Calculated properties

When thermal Rh ALD on Rh(111) (Rh(COD)Cp/purge/O₂/purge/CH₃OH/purge) (doses: 10 Pa for 2 s then 100 Pa for 10 s then 100 Pa for 10 s, with 5 s purges, cod: 1,5-cyclooctadiene) is calculated with a mean-field microkinetic model on optB88-vdW//rev-vdW-DF2 (worse than guessing on published processes) (remark: this model missed its lab check; the model has no sink for the precursor's carbon, so any that stays limits growth; no growth of Rh, with solid C favoured; that may be false, as this functional puts deposition too far uphill), the net Rh growth per cycle (100 °C) is 0.00 atoms/nm². We ran a mean-field microkinetic model on optB88-vdW//rev-vdW-DF2 (worse than guessing on published processes) on thermal RhSi ALD (first pulse: RhH(PF₃)₄, second pulse: SiH₃N(CH₃)₂, substrate: Si-terminated RhSi(011), prototype: MnP, axes: b < a < c) (doses: 10 Pa for 2 s then 100 Pa for 10 s, with 5 s purges) (remark: this model missed its lab check; growth from the precursor alone may be false; saturation is unsure, as dense layers rebuild the surface; no growth of RhSi, with solid C favoured; that may be false, as this functional puts deposition too far uphill) and found that its net Rh growth per cycle (300 °C) is 0.033 atoms/nm² and its net Si growth per cycle (300 °C) is 0.044 atoms/nm².